crystal, space group, case, theory, remark, result
Sr₂TiSnO₆, No. 123, -, RPBE, -, computed VBM–CBM gap 2.71 eV
cubic CaRuO₃, -, -, PBE, -, density of states at the Fermi level 0.386 states/eV per atom; spin polarization near the Fermi level -9.62 %; VRH shear modulus G 66.68 GPa; Young's modulus (Voigt–Reuss–Hill average) 176.3 GPa; C11 306.8 GPa; C12 94.01 GPa
LuYAl2O6, Imm2, on the lattice of LaYAl2O6, MACE-MPA-0+D3(BJ) (machine-learned potential), without LO-TO splitting, top zone-centre optical mode 701 cm⁻¹
SiC, No. 8, "+1.6% uniaxial strain along [010], other dimensions held", PBE, -, DOS within ~0.2 eV of E_F 0.194 states/eV per atom; energy difference ΔE with respect to the unstrained lattice 2.393 meV per atom; uniaxial stress (tension positive) 4.178 GPa
TiVO₄, No. 65, +1.5% uniaxial strain along [001], PBE, -, lattice parameter a 6.484 Å; lattice constant b 6.545 Å; unit-cell parameter c 2.949 Å; ρ 4.320 g cm⁻³; average nearest-neighbour interatomic distance 1.948 Å; minimum first-shell coordination distance d_min of Ti 1.956 Å
WMoSSe₃, No. 156, "+3% biaxial strain in the (0001) plane, other dimensions held", PBE+D3(BJ), -, energy difference ΔE with respect to the unstrained lattice 24.50 meV per atom; average in-plane stress (tensile positive) 6.558 GPa
RuNiCl₆, -, "two-dimensional structure, -0.5% biaxial strain in its plane", RPBE, -, electron affinity χ 5.73 eV
Re2S3Se, -, sheet, HSE06, doubtful: this k-mesh is coarse for a metal, WF 5.02 eV